First-principles data

We ran PBE0-D3(BJ)//ωB97X-D3(BJ) on gaseous Hf(NMe2)2 (name: bis(dimethylamido)hafnium) (remark: not checked against measurements) and found that its ionization energy without geometry relaxation is 5.80 eV and its AIE is 5.61 eV. When the ionizing electron–Fe(C4H6)(CO)2 collision producing Fe(C4H6)(CO) + CO⁺ + 2e in the gas phase (ligand: butadiene) is calculated with ωB97M-V//ωB97X-D3(BJ) (remark: not checked against measurements; a ground state's spin is unsure; spin-contaminated), the 0 K thermochemical limit for the reaction is 15.28 eV. We ran r2SCAN + Boltzmann transport with a constant mean free path on PdNa2H2 [I4/mmm, No. 139] (cell and coordinates from the r²SCAN meta-GGA) (remark: not checked against measurements) and found that its transverse orbital magnetoresistance Δρ/ρ at Bλ = 100 T nm (averaged over three axes) is 2.3 %, its transverse orbital magnetoresistance Δρ/ρ at Bλ = 1000 T nm (averaged over three axes) is 100 %, its three-axis-averaged longitudinal orbital magnetoresistance at Bλ = 100 T·nm is 1.4 % and its three-axis-averaged longitudinal orbital magnetoresistance at Bλ = 1000 T·nm is 16 %. We ran optB88-vdW//rev-vdW-DF2 on the reaction SiH2OH* → SiH2* + OH* on Ru/Si-terminated CsCl-type RuSi(110) (remark: the same calculation in rev-vdW-DF2 missed its lab check; the saddle is mainly another motion than the bond's breaking) and found that its forward activation barrier from the adsorbed reactant is 1.20 eV.